{"compound": "CoSb3 skutterudite", "system": "neutral Sb vacancy defect, antimony-rich, 32 atoms/cell", "method": "SevenNet-0 (machine-learned potential)", "formation energy [eV]": 1.71}
{"compound": "Co9S8", "space_group": "I4/mmm", "system": "Mn-on-Co substitution (7-fold site), substituted fraction x = 1/18", "method": "GGA-PBE", "density of states within about 0.4 eV of the Fermi level [states/eV per atom]": 0.505, "spin polarisation near the Fermi level [%]": -8.64, "net spin moment of the cell [μB]": 1.199, "largest spin moment on one atom [μB]": 1.467}
{"compound": "Zn6As2PBr3", "space_group": "P1", "method": "GGA-PBEsol", "remark": "doubtful: the cell and its end members may not have kept one structure", "energy of mixing from Zn2AsBr and Zn2PBr in the P2 structure [meV/atom]": -2.865}
{"compound": "ordered GaTe0.5Se0.5", "space_group": "R3m", "system": "isolated sheet, 3 layers thick", "method": "PBE+rVV10L", "remark": "doubtful", "electron affinity [eV]": 3.94}
{"compound": "ordered ZrS1.5Te0.5", "space_group": "P3m1", "system": "Cl-on-S substitution (site 1 of 3), ε_biaxial = +3%, strain plane (0001) in the ordered-cell basis, doping level 1/12", "method": "optB86b-vdW", "remark": "doubtful: the average over energy may be far from the value at the Fermi level itself, and can even change the other way", "density of states within about 0.4 eV of the Fermi level [states/eV per atom]": 0.501}
{"compound": "hexagonal Rb3Sb", "space_group": "P63/mmc", "system": "Sn substituting for Sb, 1 in 6", "method": "HSE06", "remark": "doubtful", "net spin moment of the cell [μB]": 1}
{"compound": "PbBr2", "space_group": "Pnma", "system": "sheet, 1 layer", "method": "rev-vdW-DF2", "electron effective mass [m_e]": 0.33}
{"compound": "SiO2", "space_group": "Pna21", "experiment": "SiO2 (amorphous, fused quartz fiber): density 2.2 g/cm³", "method": "GGA-PBE", "lattice constant a [Å]": 5.137, "lattice constant b [Å]": 7.096, "lattice constant c [Å]": 5.079, "density [g/cm³]": 2.156, "mean distance to the nearest neighbour [Å]": 1.636, "shortest distance between two atoms [Å]": 1.636}